At the DFT-r2SCAN level, xenotime-type scandium phosphate shows an rms displacement of Sc along c at 298 K of 0.057 Å, a 298 K rms displacement ⟨u_⊥c²⟩^(1/2) of scandium atoms of 0.064 Å, an rms displacement of P along c at 298 K of 0.049 Å, a 298 K rms displacement ⟨u_⊥c²⟩^(1/2) of phosphorus atoms of 0.059 Å, an rms displacement of O along c at 298 K of 0.068 Å and a 298 K rms displacement ⟨u_⊥c²⟩^(1/2) of oxygen atoms of 0.081 Å.